Formula & Space group & Case & Method & Electron work function [eV] \\
\hline
Th$_3$Si$_2$ (110) & P4/mbm, tetragonal & Th-terminated, with 2 Th beneath & r2SCAN & 3.3 \\
D023 titanium trialuminide (101) & I4/mmm, tetragonal & Al-terminated, with Al, Al and Ti beneath & r2SCAN & 4.7 \\
Pd$_4$Sb (110) & I4/m, tetragonal & terminated by a half-occupied layer of Sb, with Pd beneath & r2SCAN & 4.8 \\
skutterudite Rh$_2$Ge$_3$Se$_3$ (11-20) & - & Se-terminated, with Ge$_2$Se$_2$ beneath & r2SCAN & 4.8 \\
V$_5$Ti$_3$MgO$_{16}$ (100) & P1, triclinic & terminated by a half-occupied layer of O, with O beneath & r2SCAN & 4.5 \\
cubic Fe₄P₁₂U(1 1 0) surface & #204 & top layer 2 P, then Fe₂P₂ & r2SCAN & 5.0 \\
Fe2AlO4 spinel & Fd-3m & (111) surface, ending in half a plane of Fe over 4 O & r2SCAN & 4.2 \\
RuV$_2$ (103) & I4/mmm, tetragonal & RuV2-terminated, with RuV2 beneath & r2SCAN & 4.7 \\
orthorhombic IrPtSi₄Y₂(1 0 0) surface & #38 & top layer YIrSi₂, then YPtSi₂ & r2SCAN & 4.1 \\
gamma-Au5Zn8 & I-43m & (110) surface, ending in AuZn over Au2Zn2 & r2SCAN & 4.6 \\
Sr$_2$As (101) & I4/mmm, tetragonal & Sr-terminated, with Sr and As beneath & r2SCAN+rVV10 & 2.7 \\
Hf2N & Pnnm & (100) surface, ending in half a plane of N over Hf & r2SCAN & 4.7 \\
ditungsten boride (001) & I4/mcm, tetragonal & terminated by a half-occupied layer of B, with 2 W beneath & r2SCAN & 5.0 \\
MgNi3C & Pm-3m & (110) surface, ending in MgNiC over 2 Ni & r2SCAN & 3.9 \\
Ta$_3$SiC$_2$ (0001) & P6$_3$/mmc, hexagonal & terminated by a half-occupied layer of Si, with Ta beneath & r2SCAN & 5.2 \\
A-site-ordered perovskite V$_4$Pd$_3$CaO$_{12}$ (211) & - & O-terminated, with O beneath & r2SCAN & 4.9 \\